DFT results

## orthorhombic Ba2TaMoN5 in #36
r²SCAN results
shear elastic modulus: 36.2 GPa
Young modulus: 95.8 GPa
Poisson ratio (ν): 0.32
ρ: 6.86 g/cm³
bulk modulus under hydrostatic loading: 89.0 GPa
universal anisotropy index A^U: 2.2

## cubic Ba4TiNb3O12 in #229
r2SCAN+U results
shear elastic modulus: 104 GPa
Young modulus: 262 GPa
Poisson ratio (ν): 0.26
ρ: 6.54 g/cm³
bulk modulus under hydrostatic loading: 182 GPa
universal anisotropy index A^U: 0.03

## trigonal SrZn2Sb2 in #164
r2SCAN+rVV10 results
shear elastic modulus: 17.5 GPa
Young modulus: 46.9 GPa
Poisson ratio (ν): 0.34
ρ: 5.73 g/cm³
bulk modulus under hydrostatic loading: 49.7 GPa
universal anisotropy index A^U: 4.3

## SrNbSi2O7 in C2
r²SCAN results
shear elastic modulus: 64.2 GPa
Young modulus: 168 GPa
Poisson ratio (ν): 0.31
ρ: 4.18 g/cm³
bulk modulus under hydrostatic loading: 140 GPa
universal anisotropy index A^U: 1.8